{"formula": "Ga7PAs6", "sg": "R3", "xc": "PBEsol", "vt (polycrystal) [km/s]": 2.939, "θD^el [K]": 345.0}